At the r2SCAN level, fcc Cu with interstitial H at its Σ5 (310)[001] symmetric tilt grain boundary (one H atom per 0.20 nm² of GB area, tension normal to the GB at 0 K, lateral lattice parameters fixed, 40-site bicrystal, minimum width 3.6 Å, GB spacing 12 Å) (remark: not checked against measurements) shows a relative change in ideal tensile strength, (σ_max − σ_max(clean GB))/σ_max(clean GB) of -12.5 %.